Computed values

Calculations on the band of the antisymmetric Si-H stretch of SiH2 bonded to Cl and Ge (one mode per cell) at the reacting site after the step SiH2Cl2(g) → SiH2Cl* + Cl* (at two bonded surface atoms (bare Ge and bare Ge)) on otherwise hydrogen-terminated Si(110) surface (cell area 1.3 nm²) with DFT-PBEsol (remark: not checked against measurements; the product may have lower forms) yield an infrared band strength per cell for out-of-plane polarisation of 0.3 km/mol. With DFT-PBEsol, we obtain for the band of the skeletal bend at Si bonded to C and three O (mixed with the antisymmetric Si-O stretch of O bonded to C and Si; one mode per cell) at the reacting site after the step O-H* + Si(nPr)(OMe)3 → O-Si(nPr)(OMe)2* + MeOH on OH-terminated amorphous SiO₂ (4.1 OH nm⁻²) (cell area 1.5 nm²) (remark: not checked against measurements; one small patch, and a learned potential made the glass; the product may have lower forms) an infrared band strength per cell for out-of-plane polarisation of 1.5 km/mol.